Calculated properties

RPBE at r2SCAN's lattice gives the O(C)–As(C) center in diamond (C) (Cs-symmetric defect, net charge +1) a mean O–C distance (defect O to 2 C neighbours) of 1.420 Å.